First-principles data

## Ca2Si3 in Cmcm
r2SCAN results
D$_{calc}$: 2.53 g/cm³
formation energy with respect to competing phases: 17 meV per atom
E$_{coh}$: 4.12 eV/atom
DOS(E$_F$): 0.29 per eV per atom

## Th$_4$C$_3$N in Pm$\bar{3}$m
r2SCAN results
ΔE$_f$: -0.76 eV/atom

## hexagonal K₂TiF₆ (potassium titanium fluoride) in P6₃mc
r2SCAN results
ΔE$_f$: -3.52 eV/atom

## PtScLa in I4/mmm
BEEF-vdW results
cell volume per atom: 25.3 Å³ per atom

## Hf$_2$Ge$_3$Se in Cmcm
r2SCAN+rVV10 results
cell volume per atom: 18.1 Å³ per atom

## HfO2: monoclinic HfO2 with 1 Ag, 2 N and 1 H added, and 3 O removed, structure 8f030b
r2SCAN results
total energy change from the initial state: -0.23 eV

## ZnCu$_2$GeO$_4$ in P2/m, spin-restricted
HSE06+D3 results
calculated band gap: 2.22 eV

## Pt$_7$Li(110) in Fm$\bar{3}$m
PBE results
work function φ: 5.10 eV

## CdCu$_2$I$_4$(10$\bar{1}$) in C2/m
optB86b-vdW results
surface energy per unit area: 0.20 J/m²

## ordered Cs$_{0.5}$Li$_{0.5}$Cl in P4/nmm
DD-RSH-CAM with spin-orbit coupling results
calculated band gap: 8.72 eV

## TiCrO$_5$ in C2/c
HSE06 results
calculated band gap: 2.85 eV

## ThOTe(001) in P4/nmm
r2SCAN+rVV10 results
ionization potential (IP): 5.70 eV

## GdRb$_4$Cs$_3$O$_5$ in P1
r2SCAN results
cell volume per atom: 26.7 Å³ per atom

## monoclinic NbAlO$_4$ in C2/m
r2SCAN+rVV10 results
calculated band gap: 4.03 eV

## Ga$_2$CdS$_4$(100) in I$\bar{4}$
r2SCAN+rVV10 results
ionisation energy I at the semilocal level: 7.45 eV
electron affinity (semilocal DFT): 4.62 eV

## 1.3 um InP (dopant conc. 1.5E+16 cm-3)
PBEsol results
energy of formation from the binary constituents: 0.0 meV per atom